When the monoclinic Ag₁₆In₁₅AlSe₁₆S₁₆(021) surface [C2, #5] is calculated with DFT (r2SCAN), the surface formation energy is 0.43 J/m². When the rhombohedral ZrTaC₂(101̄4) surface [R3̄m, #166] is calculated with RPBE, the nitrogen adsorption energy calculated with the RPBE functional is 0.31 eV. When rhombohedral In₂(CN₂)₃ [R3̄c, #167] (ion: Cu, by: interstitial, directions: 1) is calculated with a learned potential (on structures that it relaxed and DFT didn't), the lowest barrier to long-range interstitial Cu migration from a machine-learned interatomic potential is 1.256 eV. When Na at an interstitial site in monoclinic HfO₂ [P2₁/c, #14] is calculated with the study of a defect (r²SCAN, against HSE06's band edges, with one trapped carrier's self-interaction removed), the defect formation energy (DFE) with EF at the center of the band gap, under defect-favoring growth conditions is 1.11 eV and the midgap interstitial formation energy E_form relative to the elemental phase is 1.11 eV. When triclinic BiPt₂O₄ [P1̄, #2] is calculated with DFT (r2SCAN), the ΔHf is -0.84 eV per atom. We ran DFT (r2SCAN) on Heusler Co₂NbAl and found that its E_form of the lowest-energy stoichiometric antisite pair is 1.97 eV. When orthorhombic HgZn₂S₃ [Fdd2, #43] is calculated with G0W0@r²SCAN (with r²SCAN's spin-orbit coupling added), the calculated spin-orbit-corrected G0W0 minimum direct gap is 2.26 eV and the calculated energy of the minimum direct gap above Eg in G₀W₀ with SO coupling is 0.00 eV. When tetragonal Zr₅Ge₄ [P4₁2₁2, #92] is calculated with DFT (r2SCAN), the magnetization M is 0.00 μB/atom. We ran hybrid DFT (HSE06) on a neutral vacant Se site in tetragonal Mg₂HgZnSe₄ [I4̄2m, #121] (Se-rich) and found that its formation energy E_f is 2.70 eV. When the hexagonal Li₂CaAu₃(213̄0) surface [P6₃/mmc, #194] is calculated with DFT (r2SCAN), the surface formation energy is 0.79 J/m². When trigonal ZnSb₄Te₇ [P3̄m1, #164] is calculated with hybrid DFT (HSE06), the calculated band gap is 0.07 eV. Experimentally, FeSi (cubic, P213) has a density of 6.1 g/cm³ (298 K). When epsilon-FeSi [P213] (no spin) is calculated with DFT (r2SCAN), the D_calc is 6.53 g cm⁻³ and the cohesive energy per atom is 4.94 eV per atom. We ran r²SCAN+rVV10 on tetragonal MgZr₃N₄ [I4/mmm, #139] and found that its volume per atom is 11.6 Å^3/atom. When tetragonal PrMg₄Pd₂ [P4₂/mnm, #136] is calculated with DFT (r2SCAN), the ΔHf is -0.51 eV per atom. When monoclinic SbSe₂ [C2/m, #12] is calculated with r²SCAN+D4, the ΔHf is -0.24 eV per atom. When Bi3Ta12NbO36 [P1] is calculated with DFT (r2SCAN), the modulus of elasticity in shear is 70 GPa and the Young's modulus is 167 GPa. We ran r²SCAN+rVV10 on K3BiCl6 [P42/m] and found that its magnetization M is 0.00 μB/atom. We ran DFT (r2SCAN) on LaAuZn3 [Cmcm] and found that its ΔHf is -0.51 eV per atom. When HfZr2N4 [Cmcm] is calculated with hybrid DFT (HSE06), the calculated min. direct gap is 0.97 eV. When La2Co2Ag [Cmmm] is calculated with r²SCAN, with faces that a learned potential relaxed and DFT didn't, the energy of formation of a 5 nm nanocrystal based on surface slabs optimised with an ML potential instead of DFT is 0.123 eV per atom. We ran G0W0 with spin-orbit coupling on trigonal Cd₃In₂S₆ [P3m1, #156] and found that its calculated band gap is 1.67 eV. We ran DFT (r2SCAN) on the filled skutterudite PrRu₄Sb₁₂(301) surface and found that its surface formation energy is 1.03 J/m². When the monoclinic Ag₂CoO₅(201̄) surface [C2/c, #15] is calculated with DFT (r2SCAN), the surface formation energy is 0.07 J/m². We ran RPA, on RPBE's structures on the hexagonal Pt₃In₂(0001) surface [P6₃/mmc, #194] (sites: 2) and found that its adsorption energy of CO in the random phase approximation is -0.85 eV.